amorphous InGaZnO₄ generated with a cooling rate of 270 K/ps, O atom (bonded to 2 In, 1 Ga and 1 Zn at 1.93 to 2.28 Å), defect-free quenched configuration #8 by r2SCAN with semicore states (remark: such values missed their lab check; a learned potential made the glass) => NQCC C_Q for ¹⁷O 5.11 MHz
Rh_5 on Si(111) terminated with 1 ML CH₃, counted as one CH₃ per top Si atom, most stable isomer not lying flat on the surface by r2SCAN+rVV10 (remark: may include a change of the surface itself) => shortest Rh-Rh bond length in the cluster 2.40 Å, closest contact with a surface H atom 1.93 Å, m_s of the cluster (Hirshfeld, net) 4.9 μB, energy to detach the cluster from the support with its shape held frozen (positive if bound) 2.86 eV